First-principles data

Within GGA-PBEsol, PdCaO3 (space group P6322, #182) (remark: doubtful) is found to have a CBM effective mass of 2.07 m_e.
Within r2SCAN+SOC, InLuC3N6 (space group R3, #146) is found to have a CBM effective mass of 0.71 m_e.
ScAuTe2 (space group I-42d, #122) was studied in HSE06, where its CBM effective mass equals 0.64 m_e.
Within r2SCAN+D3(BJ), YLaLi2Se4 (space group P2/m, #10) (remark: doubtful) is found to have a CBM effective mass of 0.49 m_e.
K2Cs2OI2 (space group I4/mmm, #139) was studied in GGA-PBEsol, where its CBM effective mass equals 0.33 m_e.
Al2Cd2O5 (space group R3m, #160) was studied in HSE06, where its CBM effective mass equals 0.31 m_e.
Within r2SCAN+D3(BJ), Ag6As2O6SeS (space group R3) is found to have a CBM effective mass of 0.23 m_e.
NaBrCl2 (space group R-3m) was studied in vdW-DF-cx, where its CBM effective mass equals 0.96 m_e.
Al2CuAsTe2 (space group I-4m2, #119) was studied in TASK, where its CBM effective mass equals 0.31 m_e.
NaCl2F (space group P4/mmm, #123) was studied in LAK, where its CBM effective mass equals 0.56 m_e.
Au2KCsF8 (space group Imm2, #44) was studied in SG4 (remark: doubtful), where its CBM effective mass equals 2.69 m_e.
Within GGA-PBEsol, RaAl2H6 (space group R3m) is found to have a CBM effective mass of 0.52 m_e.